Simulation summary

tantalum oxide Ta<sub>11</sub>O<sub>2</sub> (P1) by r²SCAN → mean atoms-in-molecules (AIM) basin volume for Ta 17.4 Å3, mean atoms-in-molecules (AIM) basin volume for O 8.9 Å3
AcAlIO<sub>6</sub> (P312) by r²SCAN → principal EFG component V<sub>zz</sub> at the I site 0.03 ×10²¹ V/m², principal EFG component V<sub>zz</sub> at the O site 10.3 ×10²¹ V/m², O quadrupolar asymmetry parameter η<sub>Q</sub> 0.23, abs(C<sub>Q</sub>) for O 6.35 MHz, highest-frequency O NQR line 1.89 MHz
magnesium zinc oxide MgZn<sub>2</sub>O<sub>3</sub> (Imm2) by r²SCAN → electron effective mass along a 0.27 m₀, effective mass of electrons along the crystallographic c axis 0.28 m₀, m<sub>e</sub>*[010] 0.28 m₀
C14H10F2N2O2 (P21/c) by r2SCAN+rVV10 → hole effective mass along the b axis 3.5 m₀, a-axis hole mass m<sub>h</sub>,a 8.2 m₀
intermetallic Ba<sub>4</sub>AgIn (C2/c) by r²SCAN → E<sub>f</sub> -0.27 eV/atom
Li2Cu2NpS4 (C2/m) by r²SCAN → nearest-neighbour Cu–S distance 2.29 Å, nearest-neighbour Li–S distance 2.56 Å, nearest-neighbour Np–S distance 2.69 Å
vanadium telluride V<sub>3</sub>Te<sub>4</sub> (P6<sub>3</sub>/m) by r2SCAN+rVV10 → magnetization M 0.00 μB per atom
Sc<sub>3</sub>SiN (P4/mbm) by r²SCAN → scandium 3d occupation number per atom 1.8, centre of gravity of the occupied Sc 3d states with respect to the Fermi energy -2.52 eV, silicon 3p occupation number per atom 3.4, centre of gravity of the occupied Si 3p states with respect to the Fermi energy -2.81 eV, nitrogen 2p occupation number per atom 4.2, centre of gravity of the occupied N 2p states with respect to the Fermi energy -4.58 eV
PtGe<sub>13</sub>Si<sub>17</sub>P (Pm) by r²SCAN → density of states at the Fermi energy including spin-orbit interaction 0.07 per eV per atom
mercury vanadium chloride HgV<sub>2</sub>Cl<sub>4</sub> (C2/m) by r2SCAN+U+rVV10 shifted to the HSE06 gap → n(0) 1.89, optical permittivity ε<sub>opt</sub> 3.58, index of refraction at 589 nm 1.96, optical anisotropy Δn in the long-wavelength limit 0.155, optical anisotropy Δn (589 nm) 0.216, ν<sub>d</sub> 16
Hg<sub>2</sub>P<sub>2</sub>O<sub>7</sub>·2H<sub>2</sub>O (P-1) by r²SCAN → E<sub>f</sub> -1.47 eV/atom
AgCd<sub>2</sub>TeO<sub>6</sub> (P1) by r²SCAN → principal EFG component V<sub>zz</sub> at the Ag site -6.26 ×10²¹ V/m², Ag quadrupolar asymmetry parameter η<sub>Q</sub> 0.37, principal EFG component V<sub>zz</sub> at the Te site -7.63 ×10²¹ V/m², Te quadrupolar asymmetry parameter η<sub>Q</sub> 0.13
intermetallic Ba<sub>2</sub>Au<sub>6</sub>Ga (P-3m1) by r²SCAN → atomic volume 23.5 A^3/atom
intermetallic Mo<sub>3</sub>Ir<sub>5</sub> (Amm2) by r²SCAN → reflection dip wavelength λ<sub>dip</sub> 550 nm, dip reflectance 60 %
scandium nickel iridium boride ScNiIr<sub>2</sub>B (P4/mmm) by r²SCAN → imaginary dielectric function ε<sub>2</sub> (interband only) at 0.5 eV 32, imaginary dielectric function ε<sub>2</sub> (interband only) at 0.75 eV 38, imaginary dielectric function ε<sub>2</sub> (interband only) at 1 eV 26, imaginary dielectric function ε<sub>2</sub> (interband only) at 1.25 eV 25, imaginary dielectric function ε<sub>2</sub> (interband only) at 1.5 eV 24, imaginary dielectric function ε<sub>2</sub> (interband only) at 2 eV 25
TiSn2O4 (P42/mbc) by r²SCAN → oxygen 2p occupation number per atom 5.0, centre of gravity of the occupied O 2p states with respect to the top of the valence band -4.09 eV